Calculated properties

With GGA-PBEsol, we obtain for RuNi$_{2}$Cu$_{2}$ [C2/m] (under biaxial strain of -1.5% in the (100) plane) a volume of 11 Å^3/atom.
Calculations on Co$_{3}$Au$_{3}$Al$_{2}$ [Fmmm] with PW91 yield a near-Fermi-level density of states (DOS, window half-width ≈ 0.2 eV) of 0.815 states/eV per atom, a spin polarization around the Fermi energy of -71.10 % and a max. atomic spin moment m$_{s}$ of 1.200 μ_B.
Calculations on PbNdZnTaO$_{6}$ [F-43m] (at p = 15 GPa) with GGA-PBE yield an a-axis lattice constant of 7.848 Å, a crystallographic density D$_{x}$ of 9.535 g/cm^3, an average nearest-neighbor distance ⟨d$_{NN}$⟩ of 2.115 Å, a shortest O nearest-neighbour distance of 1.946 Å, a longest O bond length in the first coordination shell of 1.977 Å and a volumetric strain of -7.922 %.
With r²SCAN, we obtain for CdZnS2 [P3m1] (-3% biaxial strain in the (0001) plane) a volume of 22 Å^3/atom.
With DFT-LDA, we obtain for Si$_{5}$Ge$_{2}$CSn$_{2}$ [Imm2] a density of states at the Fermi energy of 0.127 states/eV per atom.
With SevenNet-l3i5 (machine-learned potential), we obtain for LaPb$_{2}$TaO$_{6}$ [Pmm2] a lowest ω$_{opt}$(Γ) (< 0 if imaginary) of -128.2 cm⁻¹.
With GGA-PBEsol, we obtain for PtNiCu$_{2}$ [R3m] (under biaxial strain of +1% in the (10-10) plane) an ε$_{zz}$ (z normal to the (10-10) plane) of -0.784 %.
Calculations on NiCu$_{3}$ [Pm-3m] with GGA-PBEsol yield a lowest ω$_{opt}$(Γ) (< 0 if imaginary) of 187.2 cm⁻¹.
With rigid-ion Morse (force field), we obtain for MgZnSn$_{2}$O$_{6}$ [R3] an arithmetic mean of the Voigt and Reuss shear moduli of 64.31 GPa, a Young's modulus (Voigt–Reuss–Hill average) of 168.7 GPa, a second-order elastic constant C$_{11}$ of 288.2 GPa, a second-order elastic constant C$_{12}$ of 115.1 GPa, a second-order elastic constant C$_{13}$ of 81.42 GPa and a second-order elastic constant C$_{33}$ of 228.0 GPa.
Calculations on CuCdZn4O6 [Cm] with GGA-PBE yield a formation enthalpy of -1.1 eV atom⁻¹.
Calculations on Ga$_{4}$InP$_{3}$As$_{2}$ [Cm] with PET-OMAD-S (machine-learned potential) (remark: without LO-TO splitting) yield a highest phonon wavenumber at q = 0 (without LO–TO splitting) of 360 cm⁻¹.
With PET-OMat-S (machine-learned potential), we obtain for Cd2SSe [P3m1] a K$_{0}$ of 49 GPa.
With Stillinger-Weber (force field), we obtain for Cd$_{2}$Hg$_{2}$S$_{3}$Te [P3m1] a second-order elastic constant C$_{44}$ of 23.74 GPa, a Poisson's ratio ν$_{H}$ in the Hill approximation of 0.311, a v$_{L}$ (polycrystal) of 3.762 km s⁻¹, a transverse wave speed c$_{T}$ in a polycrystalline solid of 1.970 km s⁻¹ and a θ$_{D}$ from elastic constants of 218.8 K.
With MACE-MPA-0 (machine-learned potential), we obtain for FePt$_{4}$Co$_{3}$ [P-4m2] (under biaxial strain of +0.75% in the (001) plane) a strain energy per atom of 1.372 meV per atom and a direction-averaged in-plane stress σ$_{ip}$ (positive for tension) of 2.099 GPa.
With SevenNet-0 (machine-learned potential), we obtain for Hf2Ti3N5 [C2/m] a volume of 11 Å^3/atom.
With PET-OMAD-S (machine-learned potential), we obtain for AuSbTe$_{2}$ [R3m] (under biaxial strain of -3% in the (11-20) plane) a strain energy per atom of 13.74 meV per atom and a direction-averaged in-plane stress σ$_{ip}$ (positive for tension) of -2.933 GPa.